Simulation summary

When rhombohedral ZrTeH2 in R-3m, rhombohedral is calculated with r2SCAN+rVV10, the mean atomic volume is 14.9 A^3/atom. When rhombohedral ZnIn4P4S in R3m, rhombohedral is calculated with DFT-r2SCAN, the lowest zone-centre optic mode frequency (negative when imaginary) is 38.92 cm^-1.